Simulation summary

r2SCAN meta-GGA predicts that Ag2Ga5Al5 [C2/m] has a DOS at the Fermi level of 0.31 per eV per atom.
r2SCAN meta-GGA gives LaY2Ni2B2N3 [I4/mmm] a DOS at the Fermi level of 0.30 per eV per atom.
r2SCAN meta-GGA predicts that YPdAsO [P4/nmm] has a DOS at the Fermi level of 0.37 per eV per atom.
r2SCAN+rVV10 gives PdIr3Se8 [C2/m] a DOS at the Fermi level of 0.44 per eV per atom.
r2SCAN meta-GGA gives La2AlSn2 [C2/m] a DOS at the Fermi level of 0.28 per eV per atom.
r2SCAN meta-GGA predicts that Sc3Co2 [C2/m] has a DOS at the Fermi level of 0.56 per eV per atom.
r2SCAN meta-GGA predicts that Ba8RhPd2Pt [Cmmm] has a DOS at the Fermi level of 0.44 per eV per atom.
r2SCAN meta-GGA predicts that Y4Co3Cu [Pmm2] has a DOS at the Fermi level of 0.56 per eV per atom.
r2SCAN meta-GGA gives MgCo4Al8 [I4/mmm] a DOS at the Fermi level of 0.43 per eV per atom.
r2SCAN meta-GGA predicts that Sc12Ni5Ga [Immm] has a DOS at the Fermi level of 0.91 per eV per atom.
r2SCAN meta-GGA predicts that Re3B [Cmcm] has a DOS at the Fermi level of 0.54 per eV per atom.
r2SCAN meta-GGA gives SrPdGa3 [I4mm] a DOS at the Fermi level of 0.38 per eV per atom.
r2SCAN meta-GGA predicts that La3Sc7Ir4 [C2/m] has a DOS at the Fermi level of 0.94 per eV per atom.
r2SCAN meta-GGA gives TiCo3B2 [P6/mmm] a DOS at the Fermi level of 0.44 per eV per atom.
r2SCAN meta-GGA gives Ta2NbIr3 [Imma] a DOS at the Fermi level of 0.67 per eV per atom.
r2SCAN meta-GGA predicts that ZrPtZn11 [C2/m] has a DOS at the Fermi level of 0.28 per eV per atom.